Calculated properties

At the r2SCAN level, MnTa₄C₂S₄ [P2/m, no. 10] shows a formation energy of -1.02 eV/atom. According to r2SCAN, Na₄Ce₃NpS₈ [R3̄m, no. 166] has a mean Bader basin volume (Na) of 9.7 Å³, a mean Bader basin volume (Ce) of 20.3 Å³, a mean Bader basin volume (Np) of 21.2 Å³ and a mean Bader basin volume (S) of 34.3 Å³. At the r2SCAN level, Pd₇SnSb₂Te₂ [I4/mmm, no. 139] shows an absorption of a small sphere in water (400 to 700 nm) of 20 μm²/μm³ and an absorption of a small sphere in water (700 to 1350 nm) of 3.5 μm²/μm³. At the r2SCAN level, Ca₂Rh₅Ga₂Ge [P4/mbm, no. 127] shows a reflectance (450 nm) of 44 %, a reflectance (550 nm) of 51 %, a reflectance (633 nm) of 52 % and a reflectance (650 nm) of 52 %.